Crystal  Space group  Method  Result
monoclinic TlCl3 (thallium trichloride)  C2/m  r2SCAN+rVV10  net magnetic moment 0.00 μB/atom
TlH3S2  Pmc21  r2SCAN+rVV10  density 3.86 g/cm³; cohesive energy 2.79 eV/atom